First-principles data

According to r2SCAN molecular dynamics, the recoil ejection of N from the surface of bare AlN(10-10) (kick 25° from the outward normal at a random open azimuth to the N atom, which has 3 N-Al bonds to the surface and is outermost, 0.93 nm² cell at 0 K, one trajectory after a recoil of 10.47 eV) has a magnetization integrated over the atomic spheres of the N at 5.4 fs of 0.00 Bohr magnetons, a magnetization integrated over the atomic spheres of the N at 10.84 fs of 0.00 Bohr magnetons, a magnetization integrated over the atomic spheres of the N at 18.17 fs of 1.21 Bohr magnetons, a magnetization integrated over the atomic spheres of the N at 27.54 fs of 1.48 Bohr magnetons, a magnetization integrated over the atomic spheres of the N at 38.91 fs of 1.68 Bohr magnetons and a magnetization integrated over the atomic spheres of the N at 54.6 fs of 1.82 Bohr magnetons.